Calculated properties

- tetragonal Sc3Ru4Si (space group P4/mmm, tetragonal), neutral scandium-site vacancy (14-fold site), 32-atom cell, chemical potentials of the pure elements: GGA-PBEsol E_f 4.67 eV
- Pd2CuIn (space group I4/mmm), (100) surface, 10.1 Å film: vdW-DF3-opt1 (remark: doubtful: it includes the strain energy of another functional's geometry) E_surf 1.60 J m⁻²
- rhombohedral Au2SnSb2 (space group R-3m, rhombohedral): GGA-PBEsol elastic stiffness constant C33 96.02 GPa, elastic stiffness constant C44 43.92 GPa, Poisson's ratio ν_H in the Hill approximation 0.394, polycrystalline longitudinal sound velocity 3.226 km/s, speed of sound (shear waves, polycrystal) 1.350 km/s, elastic Debye temperature θ_D 158.7 K
- La2CuZnSi2 (space group P-6m2), (11-20) surface, 8.3 Å film: optPBE-vdW electronic density of states near the Fermi level (within about 0.2 eV) 0.748 states/eV per atom
- hexagonal La3PdGa3Ge2 (10-10) (space group P-62m, hexagonal), 18.8 Å thick layer: GGA-PBEsol E_surf 0.98 J m⁻²
- Co2Al5 (space group P63/mmc), Ni substituting for Co (6-fold site), 1 in 8: OFR2 electronic density of states near the Fermi level (within about 0.4 eV) 0.275 states/eV per atom
- Nb3Se4 (space group P63/m), Co substituting for Nb, 1 in 12: GGA-PBEsol unit-cell edge length a 9.993 Å, unit-cell parameter c 3.435 Å, mean distance between the dopant and its 8 nearest neighbours 2.656 Å, per-atom volume change ΔV/V_0 -0.205 %
- trigonal SrMnTeO6 (space group P312, trigonal): r²SCAN hole eff. mass (directional harmonic avg.) 2.806 m_0, maximum local spin moment 2.636 μ_B
- hexagonal SrHfCu4Al2 (space group P-6m2, hexagonal), neutral strontium-site vacancy, 32-atom cell, chemical potentials of the pure elements: r²SCAN+D3(BJ)-ATM E_f 3.07 eV
- Sr4CuNi3Ge2Si2 (space group Fmm2): GGA-PBEsol formation energy per atom -0.47 eV per atom
- monoclinic YNiZn3 (010) (space group P21/m, monoclinic), 6.0 Å thick layer: GGA-PBEsol mean NN distance 2.461 Å, geometric slab thickness excluding atomic radii 3.996 Å, closest atom–atom distance 2.386 Å
- monoclinic Ti3CuGa3 (space group C2/m, monoclinic): GGA-PBEsol calculated bandgap 0.00 eV
- rhombohedral Tl2Cr2PbO8 (space group R-3m, rhombohedral): HSE calculated max. energy gap near E_F 3.430 eV, calculated energy gap between occupied and unoccupied states 3.430 eV
- trigonal FeCo5Pd2 (space group P3m1, trigonal): MACE-MPA-0 (machine-learned potential) formation energy per atom 0.07 eV per atom
- orthorhombic ZnTe (space group Pmmn, orthorhombic), indium atom occupying a zinc lattice site (site 1 of 2), 1 of 12 replaced: PBEsol+D3(BJ) (remark: doubtful) net spin magnetic moment per cell 0.219 μ_B, maximum local spin moment 0.029 μ_B
- orthorhombic SnClBr (space group Pnma, orthorhombic), neutral bromine-site vacancy, supercell size: 24 atoms: r²SCAN+rVV10 net spin magnetic moment per cell 1 μ_B, maximum local spin moment 0.140 μ_B